Simulation summary

At the HSE06 level, the H–O complex (H_i–O_C) in 4H-SiC (#186) (charge-state-specific ground-state geometry) (remark: not checked against measurements) shows a lowest principal value of the elastic dipole (positive if it expands the crystal) (charge +1, Fermi level at the valence band top) of -3.8 eV, a middle principal value of the elastic dipole (positive if it expands the crystal) (charge +1, Fermi level at the valence band top) of 0.3 eV and a highest principal value of the elastic dipole (positive if it expands the crystal) (charge +1, Fermi level at the valence band top) of 18.3 eV.